First-principles data

[mBEEF] ScSbSeTe2 (R-3m): near-Fermi-level density of states (DOS, window half-width ≈ 0.2 eV) = 0.122 states/eV per atom
[r²SCAN] CoNi2In4 (R-3m): formation energy from the elements = 0.00 eV atom⁻¹
[BEEF-vdW] NiPt2Zr (I4/mmm): average volume per atom = 15.9 Å³ per atom
[GGA-PBEsol] AlAs3BIn (Pm), Pm order with 56% unlike pairs: average volume per atom = 21.0 Å³ per atom
[DSH] AtBa2NaO6 (Fm-3m), -2.4% uniaxial strain along [001]: calculated band-gap energy = 4.48 eV
[MACE-MPA-0 (machine-learned potential)] Mn3IrRhSe8 (Cm), at 4 GPa (remark: not the ground state): average volume per atom = 19.6 Å³ per atom
[HSE12s+SOC] La2Ru2SiSn (P4mm): near-Fermi-level density of states (DOS, window half-width ≈ 0.2 eV) = 0.729 states/eV per atom
[DD-PBE0] Cs2Na2HfSe4 (C222), on the lattice of Cs2Ag2HfSe4: calculated direct band gap = 4.318 eV
[GGA-PBEsol] GeNi2 (P-62m), +2% biaxial strain in the (0001) plane: calculated band-gap energy = 0.00 eV
[r²SCAN] Al2CoCu3Hf2 (P3m1), +0.8% uniaxial strain along [11-20]: average volume per atom = 14.8 Å³ per atom
[GGA-PBEsol] Al6Eu2MgZn (C222), +3% biaxial strain in the (100) plane, other dimensions held: net magnetization = 1.40 Bohr magnetons per atom
[r²SCAN] Ge2Ni (Cmce), +1% biaxial strain in the (010) plane: longest Ge bond length in the first coordination shell = 3.087 Å, out-of-plane strain ε_⊥ for the (010) orientation = -0.676 %
[GGA-PBEsol] Sc2HfZr3Al6 (P1) (remark: doubtful: it relaxed to a cell whose proportions differ from the given one's by over 8%): average volume per atom = 18.7 Å³ per atom
[r²SCAN] AgAu (P21/m) (remark: doubtful): ⟨v_F⟩ = 11.56 10⁵ m/s
[MN12-L] CuAlSeTe (R3m): near-Fermi-level density of states (DOS, window half-width ≈ 0.2 eV) = 0.191 states/eV per atom, ⟨v_F⟩ = 3.297 10⁵ m/s
[rVV10] CdMg2Te4Zn (Cm): directionally averaged hole effective mass (harmonic mean) = 0.236 m₀